* Zn2AsBr (space group R3m, rhombohedral): DFT-r2SCAN energy of formation -0.50 eV/atom
* RuZrHfN3 (space group P2_1/m, monoclinic): PET-OMat-S (machine-learned potential) energy of formation -1.11 eV/atom